Calculated properties

crystal & system & method & remark & binding energy of the Mo 3d5/2 photoemission line (zero at the Fermi level, calibrated using one measured line) [eV] & Mo 3d5/2 core-level shift with respect to the substrate line [eV] \\
\hline
0.5 ML O(3-fold hollow)/Mo(110)-(2×1) & surface Mo atom (bonded to O and 10 Mo, and to F and Cl of the adsorbate; 1.1 Å below the adsorbate-free surface's top heavy atom; one of 2 alike) beside reacted ClF3 (split into Cl (on Mo) and 3 × F (on Mo)), adsorption density 0.89 nm⁻² & RPBE ΔSCF on r2SCAN+rVV10 geometries & its lab check passed, but had no case like this; other products may be lower & 228.30 & 0.40 \\